First-principles data

TlBiCdTe3 (P63mc); r2SCAN+rVV10; mean atomic volume: 35.0 A^3/atom
hexagonal Ta2Pb13Sn2Se3 (P-6m2); r2SCAN meta-GGA; mean atomic volume: 28.2 A^3/atom
tetragonal Mn2RuPt (I4/mmm); r2SCAN meta-GGA; mean atomic volume: 13.8 A^3/atom
CaRhPdB2 (F222); r2SCAN meta-GGA; mean atomic volume: 14.8 A^3/atom